Simulation summary

With HSE06 on r2SCAN geometries, we obtain for Si (Fd-3m) with Al on 1.85% of the Si sites (9.2×10²⁰ cm⁻³) (periodic array of neutral dopants, at the undoped r2SCAN lattice, no spin-orbit coupling) (remark: this method missed its lab check) a hole optical mass of 0.384 m₀ and an ω_p (unscreened) of 1.81 eV.
With r²SCAN, we obtain for F-43m SiGe containing 8.7×10²⁰ cm⁻³ of Ga_Ge defects (3.7% of Ge sites) (ordered alloy, neutral dopants in a periodic supercell, undoped r2SCAN lattice parameters, without SOC) (remark: the same calculation in HSE06 missed its lab check) a hole optical mass of 0.325 m₀ and an ω_p (unscreened) of 1.92 eV.